## HNEtMe adsorbed on α-quartz SiO2(0001) with 9.7 geminal silanols per nm², intact molecule, surface coverage 0.70 nm^-2
rev-vdW-DF2//r²SCAN+rVV10 results
remark: the same calculation in r2SCAN+rVV10 missed its lab check; at best metastable, as a reacted form is lower in r2SCAN+rVV10
binding energy to the surface (negative if bound): -0.76 eV